{"compound": "Y2PtP", "space_group": "No. 38", "system": "at the lattice parameters of Ca2PtP", "method": "r²SCAN", "⟨dNN⟩ [angstrom]": 2.721, "average of the 13 shortest interatomic distances from the Y site [angstrom]": 3.330}
{"compound": "MgFeNi2C", "space_group": "No. 123", "system": "-1.5% axial strain along [100] at fixed cross-section", "method": "GGA-PBEsol", "⟨dNN⟩ [angstrom]": 2.017, "shortest Mg–neighbor distance in the first coordination shell [angstrom]": 2.627, "maximum distance from Mg to its first-shell neighbors [angstrom]": 2.655}